free-standing Hf<sub>0.5</sub>Zr<sub>0.5</sub>O<sub>2</sub> slab (parent phase: monoclinic P21/c, orientation: (001), cation layers: 6), Hf and Zr in alternate planes, 2×1 cell, bare, doped with 1 Ta for Hf and 1 N for O per 53 Å² cell, dopants in the outermost cation layer at the face with the lower vacuum level before doping | LDA on r2SCAN+rVV10 geometries (remark: the same calculation in r2SCAN+rVV10 missed its lab check) | segregation energy from the film's middle (negative if favorable) -0.618 eV per Ta